DFT results

According to DFT-r2SCAN, Mg substituting for In (site 3 of 4) in In4Ga2AlP7 (R3m) (1 in 12) has a substitution energy of 0.2 eV. At the DFT-HSE06 level, the (100) surface of LaSnO (P4/nmm) (8.1 Å film) shows an electron work function of 1.9 eV. According to DFT-PBEsol, a (110)-oriented slab of ZrTaRu (t ≈ 11 Å, outermost Ru atoms replaced with Rh) has an average nearest-neighbor distance of 2.654 angstrom, a thickness d from the bottommost to the topmost atom of 9.328 angstrom and a minimum distance d_min from a substitution site to any atom in the rest of the slab of 2.616 angstrom. According to PET-OMat-S (machine-learned potential), Ag4Cu (C2/m) has a V/N of 17 Å3/atom. At the DFT-PBEsol level, PdNi(11-20) surface (P3m1) (thickness t = 4.0 Å) shows a magnetic moment of 0.6 μ_B/atom. According to DFT-HSE06, Zr2Ag2InSn3 (Fmmm) has a bulk modulus of 93 GPa. At the vdW-DF-cx level, a (010) film of Li2PbO3 (about 14 Å thick, with Cr for the outermost Pb) shows a valence band maximum below the vacuum level of 6.2 eV. According to HISS, Y2V2O7(110) surface (C2/m) (thickness t = 10.7 Å) has a valence band maximum below the vacuum level of 4.2 eV. According to DFT-r2SCAN, InGa6P7 (P1) has a length of lattice vector a of 5.517 angstrom, a cell length b of 6.751 angstrom and a c-axis lattice parameter of 8.722 angstrom. According to optPBE-vdW, CoRuP2 (P2_1/m) has an electronic DOS in a window of about ±0.2 eV centered on the Fermi energy of 0.371 states/eV per atom. According to DFT (LDA), the (001) surface of Tl2CdGeS4 (I-42m) (6.5 Å film) (remark: doubtful: the gap is so narrow that the bands may be crossed or inverted) has a theoretical minimum vertical band gap of 0.109 eV. At the DFT-HSE06 level, BeCd2O3 (Cmc2_1) shows a length of lattice vector a of 10.05 angstrom, a cell length b of 5.755 angstrom and a c-axis lattice parameter of 5.001 angstrom. At the DFT (LDA) level, the point defect Zn_Si (site 1 of 2) in keatite (silicon(IV) oxide) (1-in-12 replacement) (remark: doubtful: it includes the strain energy of another functional's geometry) shows a substitution energy of 9.6 eV. At the PET-MAD-S 1.6 (machine-learned potential) level, the neutral point defect V_C in Zr4InC2Se (P-6m2) (32-atom simulation cell, with respect to the elemental phases) shows a ΔE_f of 3.2 eV. At the DFT-HSE06 level, the point defect Sn_Pb in FrPbF3 (R3c) (1-in-6 replacement) shows a theoretical largest spacing between adjacent energy levels near the Fermi level of 4.406 eV and a theoretical ε(lowest unoccupied) − ε(highest occupied) of 4.406 eV. According to TM, CaMg6Y2 (P6/mmm) has an electronic DOS in a window of about ±0.2 eV centered on the Fermi energy of 0.929 states/eV per atom. At the DFT-HSE06 level, the neutral point defect V_As in Al6P4AsSb (Pm) (calculated in a cell of 48 atoms) (remark: doubtful: a hybrid seldom loses a moment, so this one has probably kept a false state from its start) shows a theoretical largest spacing between adjacent energy levels near the Fermi level of 0.678 eV, a theoretical ε(lowest unoccupied) − ε(highest occupied) of 0.000 eV, a net spin magnetic moment per cell of 0.000 μ_B and a maximum spin magnetic moment on a single atom of 0.000 μ_B. According to BEEF-vdW, the neutral point defect V_Si (next to 1 Nb, 4 Si, 5 Ti and 2 Zr) in ZrNbTi6Si8 (P2/m) (32-atom simulation cell, with respect to the elemental phases) (remark: doubtful: it includes the strain energy of another functional's geometry) has a ΔE_f of 1.8 eV. At the PET-OMat-S (machine-learned potential) level, CrPt5 (P-62m) shows a ΔE_f of -0.1 eV atom⁻¹. At the MACE-MPA-0 (machine-learned potential) level, the neutral point defect V_In (6-fold site) in CdZnIn4O8 (C2/m) (28-atom simulation cell, with respect to the elemental phases) shows a ΔE_f of 7.5 eV. At the HISS level, Pb2SO4F2 (C2/c) shows a theoretical largest spacing between adjacent energy levels near the Fermi level of 5.668 eV and a theoretical ε(lowest unoccupied) − ε(highest occupied) of 5.668 eV. According to Stillinger-Weber (force field), Cd4Te2SSe (Cm) has a shear modulus (VRH average) of 25.12 GPa, an isotropic Young's modulus in the Voigt–Reuss–Hill (VRH) scheme of 64.20 GPa, a largest normal-mode wavenumber at the simulation cell's Brillouin-zone center of 346.6 1/cm, an E_mix (ref. Cd4S3Se and Cd4Te3Se, both Cm) of 20.48 meV/atom, a ν_VRH of 0.278 and a polycrystalline longitudinal elastic wave velocity v_l of 3.797 km/s. At the r2SCAN+D3(BJ) level, the (100) surface of SrCa2Cu9 (C2/m) (12.6 Å film) shows a surface energy per unit area of 1.3 J/m2. At the r2SCAN+D3(BJ)-ATM level, the point defect P_N (4-fold site) in LaTaN2O (Pmc2_1) (1-in-16 replacement) shows a theoretical largest spacing between adjacent energy levels near the Fermi level of 1.126 eV and a theoretical ε(lowest unoccupied) − ε(highest occupied) of 1.126 eV. In experiments on undoped LaTaN2O (perovskite), the optical gap is 2.0 eV (powder, 298 K, diffuse reflectance onset).